Computed values

With DFT-LDA, we obtain for a (110)-oriented MgYNiCu surface (F-43m) (6.9 Å film) an average DOS within approximately ±0.2 eV of the Fermi level of 0.675 states/eV per atom.

With r²SCAN, we obtain for a (101)-oriented V3Mo2Ru surface (P4/mmm) (11.4 Å film) an average DOS within approximately ±0.2 eV of the Fermi level of 0.751 states/eV per atom.

With r²SCAN+rVV10, we obtain for a two-dimensional (2D) nanosheet of SnAsTe3 (R3m) (2 layers) an average DOS within approximately ±0.2 eV of the Fermi level of 0.441 states/eV per atom.

Calculations on BaIr2As2 (I4/mmm) with r²SCAN+D3(BJ)-ATM+SOC yield an average DOS within approximately ±0.2 eV of the Fermi level of 0.522 states/eV per atom.

With r²SCAN+D3(BJ)-ATM, we obtain for a (100)-oriented BaCaCuO3 surface (C2/m) (18.6 Å film) an average DOS within approximately ±0.2 eV of the Fermi level of 0.113 states/eV per atom.

Calculations on a (100)-oriented Ti2In5 surface (P4/mbm) (5.0 Å film) with HSEsol yield an average DOS within approximately ±0.2 eV of the Fermi level of 0.960 states/eV per atom.

Calculations on a (11-20)-oriented Y4SnC2Bi surface (P-6m2) (3.6 Å film) with GGA-PBEsol (remark: doubtful) yield an average DOS within approximately ±0.2 eV of the Fermi level of 0.118 states/eV per atom.

Calculations on Pd5Zn4Al (P4/mmm) with r²SCAN+SOC yield an average DOS within approximately ±0.2 eV of the Fermi level of 0.377 states/eV per atom.

With SCAN+rVV10, we obtain for a (11-20) surface slab of BaAuGa2 (about 9 Å thick (on the ordered crystal's own axes), with In for the outermost Ga) an average DOS within approximately ±0.2 eV of the Fermi level of 0.521 states/eV per atom.

With GGA-PBEsol, we obtain for a (100)-oriented LaRhPdSbAs surface (P4/nmm) (4.5 Å film) an average DOS within approximately ±0.2 eV of the Fermi level of 0.476 states/eV per atom.

Calculations on a (100)-oriented ZrNi2In5 surface (I4/mmm) (10.8 Å film) with HSE yield an average DOS within approximately ±0.2 eV of the Fermi level of 0.406 states/eV per atom.

With DFT-LDA, we obtain for a (100)-oriented IrCu surface (C2/m) (17.1 Å film) an average DOS within approximately ±0.2 eV of the Fermi level of 1.204 states/eV per atom.

With GGA-PBEsol, we obtain for the (11-20) surface of AuCu5Sn6 (R-3) (10.8 Å film) an average DOS within approximately ±0.2 eV of the Fermi level of 0.424 states/eV per atom.

With r²SCAN, we obtain for a (001)-oriented Ag4Cu surface (C2/c) (6.9 Å film) an average DOS within approximately ±0.2 eV of the Fermi level of 0.308 states/eV per atom.

Calculations on a (010)-oriented BaPd5Ga2 surface (Immm) (10.6 Å film) with SOGGA (remark: doubtful) yield an average DOS within approximately ±0.2 eV of the Fermi level of 0.353 states/eV per atom.

With DFT-LDA, we obtain for a (001)-oriented WMo2Ge6 surface (Fmmm) (14.0 Å film) an average DOS within approximately ±0.2 eV of the Fermi level of 0.625 states/eV per atom.

Calculations on a (11-20)-oriented ordered Hf0.5Ti0.5N surface (P6_3/mmc) (4.6 Å film) with optB88-vdW yield an average DOS within approximately ±0.2 eV of the Fermi level of 0.657 states/eV per atom.

Calculations on the (100) surface of SrCoRuGe2 (I-4m2) (4.1 Å film) with HSE yield an average DOS within approximately ±0.2 eV of the Fermi level of 0.342 states/eV per atom, a spin polarization near EF of 26.08 % and a maximum local spin moment of 1.941 μ_B.

Calculations on a (11-20)-oriented MnRhAs surface (P6_3mc) (6.0 Å film) with HSE yield an average DOS within approximately ±0.2 eV of the Fermi level of 0.382 states/eV per atom, a spin polarization near EF of 10.46 % and a maximum local spin moment of 4.243 μ_B.

Calculations on a (010)-oriented MoPt2-type WPt2 surface (5.9 Å film) with r²SCAN yield an average DOS within approximately ±0.2 eV of the Fermi level of 1.169 states/eV per atom.

Calculations on Ba3Ag2Sn2 (C2/m) with r²SCAN yield an average DOS within approximately ±0.2 eV of the Fermi level of 0.571 states/eV per atom.

Calculations on a (010)-oriented La6PtSe5 surface (C2/m) (19.1 Å film) with r²SCAN+SOC yield an average DOS within approximately ±0.2 eV of the Fermi level of 0.629 states/eV per atom.

With MS-PBEl, we obtain for Nb5Pd2 (I4/mmm) an average DOS within approximately ±0.2 eV of the Fermi level of 0.893 states/eV per atom.

Calculations on a (010)-oriented Sc2NO surface (C2/c) (12.5 Å film) with r²SCAN+rVV10 yield an average DOS within approximately ±0.2 eV of the Fermi level of 0.397 states/eV per atom.

Calculations on a (001)-oriented ScNiAl2 surface (Cmcm) (6.6 Å film) with r²SCAN yield an average DOS within approximately ±0.2 eV of the Fermi level of 0.704 states/eV per atom.

Calculations on a (110)-oriented Ta5Fe surface (P4/mmm) (6.7 Å film) with r²SCAN yield an average DOS within approximately ±0.2 eV of the Fermi level of 1.028 states/eV per atom, a spin polarization near EF of -16.77 % and a maximum local spin moment of 2.004 μ_B.

Calculations on IrCo2Cu2Al5 (C2/m) with HSE yield an average DOS within approximately ±0.2 eV of the Fermi level of 0.333 states/eV per atom.

With HSE, we obtain for the (0001) surface of Ni6Zn8Ga (R-3) (9.7 Å film) an average DOS within approximately ±0.2 eV of the Fermi level of 0.412 states/eV per atom.

Calculations on a two-dimensional (2D) nanosheet of MoVS4 (Cm) (2 layers) with SCAN+rVV10 yield an average DOS within approximately ±0.2 eV of the Fermi level of 0.458 states/eV per atom.

Calculations on ScGeTe3 (P2_1/m) with rVV10 yield an average DOS within approximately ±0.2 eV of the Fermi level of 0.531 states/eV per atom.

With MS1, we obtain for a (110)-oriented Mg3RhAg2 surface (P4/mmm) (11.2 Å film) an average DOS within approximately ±0.2 eV of the Fermi level of 0.362 states/eV per atom.

With r²SCAN, we obtain for a (11-20)-oriented InSnSb surface (R3m) (4.2 Å film) (remark: doubtful) an average DOS within approximately ±0.2 eV of the Fermi level of 0.411 states/eV per atom.